Calculated properties

Formula, Space group, Theory, Theoretical E_gap [eV]
NaTlIBr, #160, HSE06 hybrid DFT, 3.38
SrAgSb, #194, HSE06 hybrid DFT, 0.44
Pd2SnTe, #187, HSE06 hybrid DFT, 0.00
La2Mo2O7, #58, HSE06 hybrid DFT, 1.10
KZn4P3, #166, GW (G0W0@r²SCAN), 1.30
Hf3Cu4Sn4, I-42m, HSE06 hybrid DFT, 0.00
BaLaCoO4, #19, HSE06 hybrid DFT, 3.17
LaCeO2Se, P3m1, HSE06 hybrid DFT, 2.64